Computed values

substitutional Si on the Al site at the Σ3 (111)[1-10] symmetric tilt grain boundary of CsCl-type RuAl, solute on the roomiest Al site, 0.62 nm² of boundary per solute atom by r2SCAN (remark: not checked against measurements) → bulk-to-segregation-site energy difference for the solute, substitutional in bulk RuAl as reference (negative = exothermic segregation) 0.94 eV